Calculated properties

When an O atom (bonded to 2 In and 1 Ga at 1.85 to 2.22 Å) in a-InGaO (In:Ga = 1:1) (undefected host, quenched structure no. 7) is calculated with HSE06 on r²SCAN geometries (remark: such values missed their lab check; a learned potential made the glass), the C_Q(¹⁷O) is 4.81 MHz.
We ran DFT (r2SCAN) on an O atom (bonded to 3 Ga at 1.84 to 1.89 Å) (the higher in coupling of 2 such) in amorphous Ga-Zn oxide (Ga:Zn = 2:1) (defect-free, quenched sample 3) (remark: such values missed their lab check; a learned potential made the glass) and found that its C_Q(¹⁷O) is 5.85 MHz and its EFG tensor asymmetry is 0.11.
We ran DFT (r2SCAN) on an O atom (bonded to 3 In and 1 Zn at 2.09 to 2.14 Å) in a-InZnO (In:Zn = 5:1) (undefected host, quenched structure no. 3) (remark: such values missed their lab check; a learned potential made the glass) and found that its C_Q(¹⁷O) is 1.74 MHz and its EFG tensor asymmetry is 0.42.
We ran LAK on r²SCAN geometries on an O atom (bonded to 3 In and 1 Ga; to 2 In and 1 Ga without the defect; 2.51 Å from the defect) at interstitial H (charge -1; as H on metal; nearest metals In at 1.8 Å, In at 2.3 Å, Ga at 2.5 Å, In at 3.2 Å and Ga at 3.5 Å) in a-InGaO (In:Ga = 2:1) (remark: such values missed their lab check; a learned potential made the glass; usually not the lowest form at this charge) and found that its C_Q(¹⁷O) is 4.56 MHz.
We ran DFT (r2SCAN) on an O atom (bonded to 2 In and 1 Ga; 3.40 Å from the defect) at an O vacancy (charge 0; the missing O was bonded to 4 In; nearest metals In at 1.8 Å, In at 1.9 Å, In at 1.9 Å, In at 3.6 Å and In at 3.7 Å) in non-crystalline In–Ga–Zn oxide with [In]:[Ga]:[Zn] = 5:1:3 (remark: such values missed their lab check; a learned potential made the glass) and found that its C_Q(¹⁷O) is 4.60 MHz and its EFG tensor asymmetry is 0.28.
We ran LAK on r²SCAN geometries on an O atom (bonded to 3 Ga; 3.84 Å from the defect) at an O vacancy (charge 0; the missing O was bonded to 1 In and 2 Ga; nearest metals Ga at 1.5 Å, In at 1.8 Å, Ga at 2.3 Å, Ga at 3.2 Å and Ga at 3.4 Å) in a-InGaO (In:Ga = 1:5) (remark: such values missed their lab check; a learned potential made the glass) and found that its C_Q(¹⁷O) is 6.22 MHz.
When an O atom (bonded to 3 Ga; 3.50 Å from the defect) at interstitial H (charge -1; as a hydroxyl; nearest metals Ga at 2.5 Å, Ga at 2.6 Å, Ga at 3.1 Å, Ga at 3.1 Å and Ga at 3.2 Å) in a-Ga2O3 is calculated with HSE06 on r²SCAN geometries (remark: such values missed their lab check; a learned potential made the glass; metals trap two of the electrons; includes a lasting rearrangement of the glass), the C_Q(¹⁷O) is 5.48 MHz.
We ran HSE06 on r²SCAN geometries on an O atom (bonded to 2 Ga and 1 Zn at 1.81 to 1.99 Å) in amorphous In-Ga-Zn oxide (In:Ga:Zn = 2:1:3) (defect-free, quenched sample 3) (remark: such values missed their lab check; a learned potential made the glass) and found that its C_Q(¹⁷O) is 5.17 MHz.
When an O atom (bonded to 4 Zn; 3.81 Å from the defect) at interstitial H (charge -1; as a hydroxyl; nearest metals Zn at 2.3 Å, Zn at 2.3 Å, Zn at 2.6 Å, In at 2.6 Å and In at 2.6 Å) in amorphous In-Zn oxide (In:Zn = 1:5) is calculated with LAK on r²SCAN geometries (remark: such values missed their lab check; a learned potential made the glass; metals trap two of the electrons, and in HSE06 such forms are almost never as stable as charge +1; the sign means little, as η is near 1), the C_Q(¹⁷O) is -2.12 MHz.
When an O atom (bonded to 2 In and 1 Zn; 3.44 Å from the defect) at interstitial H (charge +1; as a hydroxyl; nearest metals Ga at 2.4 Å, In at 2.6 Å, In at 2.7 Å, Zn at 2.8 Å and In at 3.0 Å) in non-crystalline In–Ga–Zn oxide with [In]:[Ga]:[Zn] = 3:1:1 is calculated with HSE06 on r²SCAN geometries (remark: such values missed their lab check; a learned potential made the glass), the C_Q(¹⁷O) is 5.77 MHz.
We ran DFT (r2SCAN) on an O atom (bonded to 1 In, 1 Ga and 1 Zn at 1.84 to 2.20 Å) (the lower in coupling of 2 such) in amorphous InGaZnO4 quenched at 3 K/ps (undefected host, quenched structure no. 6) (remark: such values missed their lab check; a learned potential made the glass; the sign means little, as η is near 1) and found that its C_Q(¹⁷O) is -2.97 MHz and its EFG tensor asymmetry is 0.95.
When an O atom (bonded to 1 In and 2 Ga; to 2 In and 2 Ga without the defect; 2.50 Å from the defect) at an O vacancy (charge +2; the missing O was bonded to 3 In; nearest metals In at 2.0 Å, In at 2.3 Å, In at 2.4 Å, Ga at 3.1 Å and Ga at 3.4 Å) in non-crystalline In–Ga–Zn oxide with [In]:[Ga]:[Zn] = 3:2:1 is calculated with DFT (r2SCAN) (remark: such values missed their lab check; a learned potential made the glass), the C_Q(¹⁷O) is 4.52 MHz and the EFG tensor asymmetry is 0.41.
We ran LAK on r²SCAN geometries on an O atom (bonded to 2 Ga and 2 Zn; 3.37 Å from the defect) at an O vacancy (charge +2; the missing O was bonded to 1 Ga and 3 Zn; nearest metals Ga at 2.2 Å, Zn at 2.7 Å, Zn at 2.8 Å, Zn at 2.8 Å and Zn at 3.1 Å) in a-GaZnO (Ga:Zn = 1:1) (remark: such values missed their lab check; a learned potential made the glass; includes a lasting rearrangement of the glass) and found that its C_Q(¹⁷O) is -1.73 MHz.
We ran LAK on r²SCAN geometries on an O atom (bonded to 3 Ga; 3.11 Å from the defect) at an O vacancy holding one H (charge -1; as H on metal; the missing O was bonded to 3 In and 1 Ga; nearest metals In at 2.1 Å, In at 2.2 Å, Ga at 2.5 Å, In at 2.7 Å and In at 3.6 Å) in a-InGaO (In:Ga = 3:1) (remark: such values missed their lab check; a learned potential made the glass; it may ionize in a larger cell; metals trap two of the electrons, and in HSE06 such forms are almost never as stable as charge +1) and found that its C_Q(¹⁷O) is 4.74 MHz.
When an O atom (bonded to 3 Ga; to 3 Ga and 1 Zn without the defect; 2.64 Å from the defect) at interstitial H (charge +1; as a hydroxyl; nearest metals Ga at 2.3 Å, Ga at 2.5 Å, Zn at 2.6 Å, Ga at 2.6 Å and Zn at 3.1 Å) in amorphous Ga-Zn oxide (Ga:Zn = 5:1) is calculated with LAK on r²SCAN geometries (remark: such values missed their lab check; a learned potential made the glass), the C_Q(¹⁷O) is 3.49 MHz.
When an O atom (bonded to 1 Ga and 2 Zn; 2.82 Å from the defect) at an O vacancy holding one H (charge +1; as H on metal; the missing O was bonded to 1 Ga and 2 Zn; nearest metals Ga at 1.8 Å, Zn at 1.9 Å, Zn at 2.4 Å, Zn at 3.3 Å and Zn at 3.4 Å) in amorphous Ga-Zn oxide (Ga:Zn = 1:2) is calculated with HSE06 on r²SCAN geometries (remark: such values missed their lab check; a learned potential made the glass), the C_Q(¹⁷O) is 4.91 MHz.
We ran HSE06 on r²SCAN geometries on an O atom (bonded to 2 In and 2 Zn; 2.72 Å from the defect) at an O vacancy (charge +2; the missing O was bonded to 4 In; nearest metals In at 2.3 Å, In at 2.5 Å, In at 2.7 Å, In at 2.8 Å and Zn at 3.1 Å) in amorphous In-Zn oxide (In:Zn = 1:1) (remark: such values missed their lab check; a learned potential made the glass; includes a lasting rearrangement of the glass) and found that its C_Q(¹⁷O) is 1.65 MHz.
We ran HSE06 on r²SCAN geometries on an O atom (bonded to 1 In and 2 Ga at 1.83 to 2.11 Å) in amorphous In-Ga-Zn oxide (In:Ga:Zn = 2:3:1) (defect-free, quenched sample 4) (remark: such values missed their lab check; a learned potential made the glass) and found that its C_Q(¹⁷O) is 6.72 MHz.
We ran LAK on r²SCAN geometries on an O atom (bonded to 2 In and 1 Ga; 3.83 Å from the defect) at interstitial H (charge +1; as a hydroxyl; nearest metals Ga at 2.4 Å, Zn at 2.6 Å, In at 3.0 Å, Ga at 3.1 Å and Zn at 3.3 Å) in non-crystalline In–Ga–Zn oxide with [In]:[Ga]:[Zn] = 1:3:2 (remark: such values missed their lab check; a learned potential made the glass) and found that its C_Q(¹⁷O) is 5.13 MHz.
When an O atom (bonded to 1 In, 2 Ga and 1 Zn; 3.05 Å from the defect) at interstitial H (charge +1; as a hydroxyl; nearest metals Zn at 2.3 Å, Zn at 2.4 Å, Zn at 2.5 Å, Zn at 2.6 Å and In at 2.8 Å) in non-crystalline In–Ga–Zn oxide with [In]:[Ga]:[Zn] = 1:3:6 is calculated with HSE06 on r²SCAN geometries (remark: such values missed their lab check; a learned potential made the glass; includes a lasting rearrangement of the glass), the C_Q(¹⁷O) is -2.77 MHz.
We ran DFT (r2SCAN) on an O atom (bonded to 4 In; 2.95 Å from the defect) at interstitial H (charge -1; as H on metal; nearest metals In at 1.8 Å, In at 1.9 Å, Zn at 2.6 Å, In at 3.2 Å and Zn at 3.5 Å) in amorphous In-Zn oxide (In:Zn = 2:1) (remark: such values missed their lab check; a learned potential made the glass; usually not the lowest form at this charge) and found that its C_Q(¹⁷O) is 1.43 MHz and its EFG tensor asymmetry is 0.70.
When an O atom (bonded to 2 In and 1 Ga; 1.97 Å from the defect) at interstitial H (charge +1; as a hydroxyl; nearest metals In at 2.4 Å, In at 2.4 Å, Ga at 2.4 Å, Zn at 2.6 Å and Zn at 3.2 Å) in non-crystalline In–Ga–Zn oxide with [In]:[Ga]:[Zn] = 3:1:2 is calculated with LAK on r²SCAN geometries (remark: such values missed their lab check; a learned potential made the glass), the C_Q(¹⁷O) is 4.15 MHz.
When an O atom (bonded to 4 In; 3.20 Å from the defect) at interstitial H (charge +1; as a hydroxyl; nearest metals In at 2.5 Å, In at 2.5 Å, In at 2.8 Å, In at 3.0 Å and In at 3.3 Å) in amorphous In-Ga-Zn oxide (In:Ga:Zn = 4:1:1) is calculated with DFT (r2SCAN) (remark: such values missed their lab check; a learned potential made the glass), the C_Q(¹⁷O) is -2.38 MHz and the EFG tensor asymmetry is 0.74.
When an O atom (of a hydroxyl; neighbours In at 2.19 Å (which has 5 O), In at 2.19 Å (6 O), In at 2.25 Å (5 O); H at 0.969 Å; 0.97 Å from the defect) at interstitial H (charge +1; as a hydroxyl; nearest metals In at 2.5 Å, In at 2.6 Å, In at 2.7 Å, Ga at 2.7 Å and Zn at 3.0 Å) in non-crystalline In–Ga–Zn oxide with [In]:[Ga]:[Zn] = 5:1:6 is calculated with HSE06 on r²SCAN geometries (remark: such values missed their lab check; a learned potential made the glass), the C_Q(¹⁷O) is -5.73 MHz and the EFG tensor asymmetry is 0.48.